{"formula": "Ga1 La4 Sn3", "sg": "No. 25", "case": "substitutional zinc on the tin site (site 2 of 3), 1 in every 12 substituted", "xc": "r2SCAN", "cell length a [Å]": 4.408, "b lattice parameter [Å]": 4.785, "c-axis lattice parameter [Å]": 11.84, "⟨d_NN⟩ (dopant site, 2-fold coordination) [Å]": 2.714, "relative variation of the volume per atom [%]": -0.658}
{"formula": "ordered CaPt2Ga1.5Al0.5", "sg": "No. 115", "case": "neutral missing platinum atom (site 2 of 3), 30 atoms per supercell", "xc": "HISS", "density of states N(E) averaged over approximately E_F ± 0.4 eV [states/eV per atom]": 0.356}